* aqueous cleavage of the Si-H bond of Si(SiH3)(PH2)(OH)-H (a cluster model of silicon with phosphorus) by OH⁻, 3 additional explicit water molecules, 1 M etchant, associative pathway, not the lowest path found: DLPNO-CCSD(T)/CBS//B3LYP-D4 plus ωB97M-V/SMD solvation (remark: this method missed its lab check) ΔG‡(25 °C, largest rise from reactants or any earlier minimum) 73.7 kJ mol⁻¹
* aqueous-phase Si–C bond cleavage by H2O in SiF3-CH(SiH3)2 (SiC or SiCO cluster model), 3 further explicit waters, in pure water, a second alternative to the lowest path found, associative path: ωB97M-V/SMD//B3LYP-D4 (remark: this method missed its lab check) ΔG‡(25 °C, largest rise from reactants or any earlier minimum) 159.7 kJ mol⁻¹
* HF attack on a GaF2(H2O)-OGa(OH)2(H2O) cluster representing Ga2O3 with Ga–O bond rupture in aqueous medium, 3 additional explicit water molecules, 1 M etchant, pathway in which the metal first binds the incoming group: r2SCAN-D4/SMD//B3LYP-D4 (remark: this method missed its lab check; the metal has fewer neighbors than in many solids, so may react far more easily than its film; the metal may hold too few waters; ωB97M-V's barriers on metals are below measured ones; forms with a further bridge, which can be much lower, were left out) ΔG‡(25 °C, largest rise from reactants or any earlier minimum) 19.6 kJ mol⁻¹, log10 of the per-bond transition state theory rate in s⁻¹ at 25 °C in 1 M etchant 9.4
* aqueous cleavage of the Si-O bond of Si(OH)-O at a corner of the prism Si6O9, on the edge between its two triangles, whose other corners bear H (a cluster model of SiO2) by HF, 3 additional explicit water molecules, 1 M etchant, associative pathway, not the lowest path found: PBE0-D3(BJ)/SMD//B3LYP-D4 (remark: this method missed its lab check) ΔG‡(25 °C, largest rise from reactants or any earlier minimum) 63.8 kJ mol⁻¹
* water-induced Si–Si backbond rupture in an aqueous medium at a Si(100) site modeled as SiH(OH)-Si on an edge of a Si10 cage with H termination, adduct-free direct route in pure H₂O, 3 explicit waters in addition to the reactants: PBE0-D3(BJ)/SMD//B3LYP-D4 (remark: this method missed its lab check) ΔG‡(25 °C, largest rise from reactants or any earlier minimum) 74.3 kJ mol⁻¹, common logarithm of the transition-state theory (TST) rate per bond per second in pure water at 25 °C -0.2
* Si–O bond cleavage in Si(OH)2F-OH by F⁻ in aqueous solution, 3 additional explicit water molecules, 1 M etchant, associative pathway, not the lowest path found: LC-ωPBE-D3(BJ)/SMD//B3LYP-D4 (remark: this method missed its lab check) ΔG‡(25 °C, largest rise from reactants or any earlier minimum) 84.1 kJ mol⁻¹
* NH3 attack on a WO2(OH)-OWO2OH cluster representing WO3 with W–O bond rupture in aqueous medium, 3 additional explicit water molecules, 1 M etchant, pathway in which the metal first binds the incoming group: LC-ωPBE-D3(BJ)/SMD//B3LYP-D4 (remark: this method missed its lab check; the metal has fewer neighbors than in many solids, so may react far more easily than its film; the metal may hold too few waters; ωB97M-V's barriers on metals are below measured ones; forms with a further bridge, which can be much lower, were left out) ΔG‡(25 °C, largest rise from reactants or any earlier minimum) 74.3 kJ mol⁻¹, log10 of the per-bond transition state theory rate in s⁻¹ at 25 °C in 1 M etchant -0.2
* aqueous reaction of H2O2 with GeH(GeH3)F-GeH3 (a model cluster for germanium) that oxidizes the Ge–Ge bond, stepwise oxidation mechanism, 3 additional explicit waters, etchant concentration 1 mol/L: r2SCAN-D4/SMD//B3LYP-D4 (remark: this method missed its lab check; ωB97M-V's barriers for Ge and SiGe are far above those from measured etch rates) ΔG‡(25 °C, largest rise from reactants or any earlier minimum) 86.0 kJ mol⁻¹, log10 of the per-bond transition state theory rate in s⁻¹ at 25 °C in 1 M etchant -2.3
* aqueous oxidation of the Si-Si bond of Si(OSiH3)2(SiH3)-SiH3 (a cluster model of silicon under its native oxide) by H2O2, stepwise oxidation mechanism, 3 additional explicit waters, etchant concentration 1 mol/L: PBE0-D3(BJ)/SMD//B3LYP-D4 (remark: this method missed its lab check) ΔG‡(25 °C, largest rise from reactants or any earlier minimum) 87.9 kJ mol⁻¹, log10 of the per-bond transition state theory rate in s⁻¹ at 25 °C in 1 M etchant -2.6
* Si–O bond cleavage in Si(OH)F2-OSiH3 (a cluster model of SiO2) by HF2⁻ in aqueous solution, 6 additional explicit H₂O, etchant at 1 mol L⁻¹, associative reaction path: ωB97M-V/C-PCM//B3LYP-D4 (remark: this method missed its lab check) overall free-energy barrier ΔG‡ (25 °C, largest climb from the reactants or any earlier minimum, even an off-pathway one) 35.5 kJ mol⁻¹, log10 of the per-bond transition state theory rate in s⁻¹ at 25 °C in 1 M etchant 6.6
* Si-N bond-breaking reaction in wet etching of silicon nitride by aqueous HF plus H3O⁺ (cluster model SiF3-NH2), 1 M pre-complexed etchant, +3 explicit H2O, associative route: r2SCAN-D4/SMD//B3LYP-D4 (remark: this method missed its lab check; ωB97M-V's Si-N barriers are far below those from measured etch rates) ΔG‡(25 °C, largest rise from reactants or any earlier minimum) 71.6 kJ mol⁻¹, log₁₀(k_TST/s⁻¹) per bond (25 °C, [preassociated etchant] = 1 M) 0.2
* OH⁻-induced Si–Si cleavage of SiH2(OH)-SiH3 in water (cluster model for Si), 3 additional explicit H₂O, etchant at 1 mol L⁻¹, associative reaction path: LC-ωPBE-D3(BJ)/SMD//B3LYP-D4 (remark: this method missed its lab check) ΔG‡(25 °C, largest rise from reactants or any earlier minimum) 51.5 kJ mol⁻¹, log10 of the per-bond transition state theory rate in s⁻¹ at 25 °C in 1 M etchant 3.8